Compound; Symmetry; System; Functional; Mean lattice thermal conductivity κ_L at 300 K (BTE, machine learning potential) [W/m-K]; BTE-calculated κ_latt in the direction of easiest heat flow at 300 K (ML interatomic potential) [W/m-K]; Lattice thermal conductivity along the least conductive direction at 300 K (BTE, machine-learned potential) [W/m-K]; max/min LTC anisotropy at 300 K (MLIP-BTE); Isotopically pure mean κ_L at 300 K (MLIP, BTE) [W/m-K]; Mean ratio of phonon linewidth to phonon frequency at 300 K from the Boltzmann equation with MLIP force constants [%]
cubic ZnCr2O4 (zinc chromite); No. 227; temperature: 300; Boltzmann equation in PET-OMat, on a structure that the potential relaxed and DFT didn't; 36.64; 36.64; 36.64; 1.00; 38.02; 0.58